Calculated properties

Crystal; Symmetry; Case; Theory; Remark; Result; experiment
Sr4CaZn; P4/mmm; -; DFT-HSE06; -; bulk modulus 15 GPa; -
AuGaSe2; P4_2/m, No. 84; -; DFT-HSE06; -; calculated band gap 3.40 eV; -
SrLa2SnO6; R-3, No. 148; -; SG4; -; static dielectric constant 18.7; -
wolframite-type MgWO4; -; -0.5% [010] uniaxial strain; RS-DDH; -; calculated band gap 5.49 eV; unstrained MgWO4 (wolframite, P2/c): band gap 4.06 eV (direct, optical absorption)
ordered Sb2S0.5Se0.5Te2; -; isolated sheet, uniaxially strained by -1% along a shortest lattice vector; DFT-PBEsol; -; mean electron effective mass 0.11 m_e; -
Li14P2N6O3; P-3, No. 147; (0001) plane strained biaxially by +2.4%; DFT-r2SCAN; -; volume 9.0 Å³/atom; -
NbAs2; C2/m, No. 12; (100) plane strained biaxially by -1%; DFT-r2SCAN; -; "energy relative to the unstrained cell 3.248 meV/atom; mean in-plane stress, positive in tension -2.760 GPa"; -
La2Mg5Si3; P4mm; -; DFT-HSE06; doubtful: it includes the strain energy of another functional's geometry; formation energy -0.43 eV/atom; -
C4H3ClN2; P2_1/c, No. 14; -; rVV10; -; "density 1.670 g/cm³; mean distance to the nearest neighbour 1.238 Å; lattice constant a 6.039 Å; lattice constant b 11.96 Å; lattice constant c 6.989 Å; β of the conventional cell 115.5 °"; -
Sr2HfIrO6; C2/m; -; DFT-PBEsol; -; net magnetic moment 0.08 μB/atom; -
ordered Mg0.2Hg0.4Zn0.4Se; R3m, No. 160; -; DFT-HSE06; -; calculated smallest direct gap 0.875 eV; -
Cr2Ir2CoNi; Pm, No. 6; -; DFT-PBEsol; -; density of states within about 0.2 eV of the Fermi level 0.977 states/eV per atom; -